Computed values

| Crystal | System | Theory | Remark | Result |
|---|---|---|---|---|
| free-standing (011) slab of polar orthorhombic (Pca21) Hf0.5Zr0.5O2 with 8 cation layers | polar axis c, Hf and Zr in alternate planes, with 1 × (O²⁻ added on the positive face and O²⁻ taken off on the negative face) per 37 Å² cell | r2SCAN+rVV10 | not checked against measurements; includes the effect of the field from its faces' net charge; it may have no barrier to the lower form; only metastable | slab energy in excess of the bulk crystal divided by the total area of both surfaces 2.028 J/m^2; energy with respect to the bulk monoclinic (P21/c) phase 631.8 meV per cation; ΔE above the lowest-energy configuration found for the same film 54 meV per cation |
| free-standing (001) slab of polar orthorhombic (Pca21) HfO2 with 2 cation layers | polar axis c, in-plane lattice relaxed, with areas as cut, bare, faces named by its polarization as cut | HSE06 on r2SCAN+rVV10 geometries | not checked against measurements; the film left that phase as it relaxed, and what it became depends on the search | slab energy in excess of the bulk crystal divided by the total area of both surfaces 0.668 J/m^2; energy with respect to the bulk monoclinic (P21/c) phase 619.0 meV per cation; vacuum level offset ΔE_vac (positive polar face minus negative polar face) 0.00 eV |
| a free-standing (101) film of 8 cation layers cut from polar orthorhombic (Pca21) ZrO2 | polar axis c, with 3 × (O added as a peroxide) on each face per 37 Å² cell | LDA on r2SCAN+rVV10 geometries | not checked against measurements; includes the effect of the field from its faces' net charge | slab energy in excess of the bulk crystal and free O2 at 0 K, divided by the total area of both surfaces 1.823 J/m^2; E_form from bulk monoclinic P21/c and free molecular O2 at 0 K 567.4 meV per cation; energy to add oxygen from O2 to the adsorbate-free film as peroxide, per added atom (negative if downhill) -0.154 eV |